{"formula": "AlInCu2S4", "sg": "I-4", "xc": "HSE", "high-frequency relative permittivity": 6.09, "index of refraction": 2.47, "linear birefringence": 0.007, "normal-incidence reflectivity from ε∞": 0.179, "αe [Å³ per formula unit]": 23.7}
{"formula": "KZn(HPO4)(H2PO4)·H2O", "sg": "P-1", "xc": "HSE", "high-frequency relative permittivity": 2.28, "index of refraction": 1.51, "linear birefringence": 0.023, "normal-incidence reflectivity from ε∞": 0.041, "αe [Å³ per formula unit]": 14.5}
{"formula": "SbSe2", "sg": "C2/m", "xc": "r²SCAN and r²SCAN+rVV10", "high-frequency relative permittivity": 12.0, "ε_ion": 84.5, "index of refraction": 3.46, "linear birefringence": 1.124, "normal-incidence reflectivity from ε∞": 0.305, "αe [Å³ per formula unit]": 16.0}
{"formula": "HfCu2Te3", "sg": "C2/m", "xc": "r²SCAN", "high-frequency relative permittivity": 13.8, "ε_ion": 4.06, "index of refraction": 3.71, "linear birefringence": 0.847, "normal-incidence reflectivity from ε∞": 0.331, "αe [Å³ per formula unit]": 29.1}
{"formula": "InKRb2F6", "sg": "P21/c", "xc": "HSE", "high-frequency relative permittivity": 1.98, "index of refraction": 1.41, "linear birefringence": 0.002, "normal-incidence reflectivity from ε∞": 0.029, "αe [Å³ per formula unit]": 11.0}
{"formula": "Mo3Ca2O8", "sg": "P63mc", "xc": "r²SCAN+U and HSE06", "high-frequency relative permittivity": 4.51, "ε_ion": 9.62, "index of refraction": 2.12, "linear birefringence": 0.515, "normal-incidence reflectivity from ε∞": 0.129, "αe [Å³ per formula unit]": 23.0}
{"formula": "Bi3NF6", "sg": "Pbcm", "xc": "HSE", "high-frequency relative permittivity": 3.73, "index of refraction": 1.93, "linear birefringence": 0.138, "normal-incidence reflectivity from ε∞": 0.101, "αe [Å³ per formula unit]": 17.5}
{"formula": "Cs2GeF6", "sg": "Fm-3m", "xc": "r²SCAN", "high-frequency relative permittivity": 2.02, "ε_ion": 3.00, "index of refraction": 1.42, "linear birefringence": 0.000, "normal-incidence reflectivity from ε∞": 0.030, "αe [Å³ per formula unit]": 10.9}
{"formula": "BaDyCuTe3", "sg": "Cmcm", "xc": "r²SCAN and r²SCAN+rVV10", "high-frequency relative permittivity": 8.18, "ε_ion": 7.60, "index of refraction": 2.86, "linear birefringence": 0.192, "normal-incidence reflectivity from ε∞": 0.232, "αe [Å³ per formula unit]": 31.0}
{"formula": "Ga3InN4", "sg": "Cm", "xc": "HSE", "high-frequency relative permittivity": 5.58, "index of refraction": 2.36, "linear birefringence": 0.047, "normal-incidence reflectivity from ε∞": 0.164, "αe [Å³ per formula unit]": 14.3}
{"formula": "Sc2(TeO3)3", "sg": "P21/c", "xc": "HSE", "high-frequency relative permittivity": 3.78, "index of refraction": 1.95, "linear birefringence": 0.071, "normal-incidence reflectivity from ε∞": 0.103, "αe [Å³ per formula unit]": 24.4}
{"formula": "Cu2O3", "sg": "R-3c", "xc": "HSE", "high-frequency relative permittivity": 14.0, "index of refraction": 3.74, "linear birefringence": 0.424, "normal-incidence reflectivity from ε∞": 0.334, "αe [Å³ per formula unit]": 9.08}
{"formula": "tetragonal BiOI", "sg": "P4/nmm", "xc": "r²SCAN and r²SCAN+rVV10", "high-frequency relative permittivity": 6.98, "ε_ion": 47.8, "index of refraction": 2.64, "linear birefringence": 0.443, "normal-incidence reflectivity from ε∞": 0.203, "αe [Å³ per formula unit]": 11.7}
{"formula": "bixbyite-type Tm2S3", "xc": "HSE", "high-frequency relative permittivity": 5.21, "index of refraction": 2.28, "linear birefringence": 0.000, "normal-incidence reflectivity from ε∞": 0.153, "αe [Å³ per formula unit]": 17.0}
{"formula": "open-framework Si (Si24)", "xc": "r²SCAN", "high-frequency relative permittivity": 11.4, "ε_ion": 0.14, "index of refraction": 3.38, "linear birefringence": 0.412, "normal-incidence reflectivity from ε∞": 0.295, "αe [Å³ per formula unit]": 4.02, "experiment": "Si (Fd-3m): refractive index 3.4 (rounded); Si (phase not stated): electronic permittivity 12 (n-type, from image-force lowering at Au contacts; same value as infrared optical (3-15 um), Schottky barrier photoelectric threshold)"}
{"formula": "Mn(AsF6)2", "sg": "I-42d", "xc": "r²SCAN+U and HSE06", "high-frequency relative permittivity": 1.91, "ε_ion": 2.57, "index of refraction": 1.38, "linear birefringence": 0.016, "normal-incidence reflectivity from ε∞": 0.026, "αe [Å³ per formula unit]": 11.9}
{"formula": "AlYGeO5", "sg": "Pbam", "xc": "HSE", "high-frequency relative permittivity": 3.52, "index of refraction": 1.88, "linear birefringence": 0.049, "normal-incidence reflectivity from ε∞": 0.093, "αe [Å³ per formula unit]": 9.22}
{"formula": "BiAlBr6", "sg": "P-1", "xc": "r²SCAN and r²SCAN+rVV10", "high-frequency relative permittivity": 3.86, "ε_ion": 4.58, "index of refraction": 1.97, "linear birefringence": 0.141, "normal-incidence reflectivity from ε∞": 0.106, "αe [Å³ per formula unit]": 30.3}
{"formula": "BeCd4Se5", "sg": "I-4", "xc": "HSE", "high-frequency relative permittivity": 6.07, "index of refraction": 2.46, "linear birefringence": 0.007, "normal-incidence reflectivity from ε∞": 0.179, "αe [Å³ per formula unit]": 38.4}
{"formula": "CmCl3", "sg": "P63/m", "xc": "HSE", "high-frequency relative permittivity": 3.64, "index of refraction": 1.91, "linear birefringence": 0.090, "normal-incidence reflectivity from ε∞": 0.097, "αe [Å³ per formula unit]": 11.3}
{"formula": "rhodonite (MnSiO3)", "xc": "HSE", "high-frequency relative permittivity": 2.99, "index of refraction": 1.73, "linear birefringence": 0.014, "normal-incidence reflectivity from ε∞": 0.072, "αe [Å³ per formula unit]": 5.55, "experiment": "refractive index 1.733 (rhodonite, at 589 nm), size of the birefringence 0.013 (rhodonite, single crystal, at 589 nm)"}
{"formula": "zinc-blende BeTe", "xc": "r²SCAN", "high-frequency relative permittivity": 6.88, "ε_ion": 1.30, "index of refraction": 2.62, "linear birefringence": 0.000, "normal-incidence reflectivity from ε∞": 0.201, "αe [Å³ per formula unit]": 7.16, "experiment": "electronic permittivity 7 (zinc blende, 298 K, infrared reflection), refractive index 2.65 (at 589 nm)"}
{"formula": "TiSrTeO6", "sg": "P-31c", "xc": "HSE", "high-frequency relative permittivity": 3.53, "index of refraction": 1.88, "linear birefringence": 0.270, "normal-incidence reflectivity from ε∞": 0.093, "αe [Å³ per formula unit]": 13.7}
{"formula": "SrMgCoP2O8", "sg": "P-1", "xc": "r²SCAN+U and HSE06", "high-frequency relative permittivity": 2.81, "ε_ion": 5.74, "index of refraction": 1.68, "linear birefringence": 0.035, "normal-incidence reflectivity from ε∞": 0.064, "αe [Å³ per formula unit]": 13.8}
{"formula": "GaInMgTe4", "sg": "I-4", "xc": "r²SCAN and r²SCAN+rVV10", "high-frequency relative permittivity": 7.77, "ε_ion": 2.64, "index of refraction": 2.79, "linear birefringence": 0.031, "normal-incidence reflectivity from ε∞": 0.223, "αe [Å³ per formula unit]": 38.6}
{"formula": "Na3Ca3AlP4", "sg": "P63mc", "xc": "HSE", "high-frequency relative permittivity": 6.15, "index of refraction": 2.48, "linear birefringence": 0.091, "normal-incidence reflectivity from ε∞": 0.181, "αe [Å³ per formula unit]": 38.5}
{"formula": "MgP", "sg": "P42/mnm", "xc": "HSE", "high-frequency relative permittivity": 6.42, "index of refraction": 2.53, "linear birefringence": 0.054, "normal-incidence reflectivity from ε∞": 0.188, "αe [Å³ per formula unit]": 6.93}
{"formula": "MnSn2B2O6", "sg": "C2/m", "xc": "HSE", "high-frequency relative permittivity": 4.32, "index of refraction": 2.08, "linear birefringence": 0.176, "normal-incidence reflectivity from ε∞": 0.123, "αe [Å³ per formula unit]": 18.1}
{"formula": "BaAgAuGeSe4", "sg": "C2", "xc": "r²SCAN and r²SCAN+rVV10", "high-frequency relative permittivity": 7.46, "ε_ion": 5.01, "index of refraction": 2.73, "linear birefringence": 0.305, "normal-incidence reflectivity from ε∞": 0.215, "αe [Å³ per formula unit]": 35.2}
{"formula": "Ti2Pb3O7", "sg": "I4/mmm", "xc": "r²SCAN", "remark": "has imaginary modes", "high-frequency relative permittivity": 7.39, "index of refraction": 2.72, "linear birefringence": 0.062, "normal-incidence reflectivity from ε∞": 0.214, "αe [Å³ per formula unit]": 25.9, "maximum polar-mode LO frequency ωLO [1/cm]": 645}
{"formula": "Na3FeF6", "sg": "P21/c", "xc": "r²SCAN+U and HSE06", "high-frequency relative permittivity": 2.01, "ε_ion": 6.80, "index of refraction": 1.42, "linear birefringence": 0.006, "normal-incidence reflectivity from ε∞": 0.030, "αe [Å³ per formula unit]": 7.41}
{"formula": "MgCl2·H2O", "sg": "Pnma", "xc": "HSE", "high-frequency relative permittivity": 2.55, "index of refraction": 1.60, "linear birefringence": 0.029, "normal-incidence reflectivity from ε∞": 0.053, "αe [Å³ per formula unit]": 7.27}